Simulation summary

- Sr4As2ClBr [P-1], P-1 order: DFT (PBEsol) (remark: doubtful: it relaxed to a cell whose proportions differ from the given one's by over 8%) direction-averaged hole mass mh (harmonic mean) 0.547 m₀, energy per atom referenced to the P2/m atomic arrangement -0.347 meV/atom
- AlAsSiS [P3m1]: r²SCAN+D3(BJ) direction-averaged hole mass mh (harmonic mean) 0.497 m₀, median optical transition energy 5.173 eV
- GaAl5As4Sb2 [P3m1]: MS0 (remark: doubtful: the gap is so narrow that the bands may be inverted) direction-averaged hole mass mh (harmonic mean) 0.264 m₀
- C6H2Cl4 [P2_1/c]: rVV10 direction-averaged hole mass mh (harmonic mean) 2.475 m₀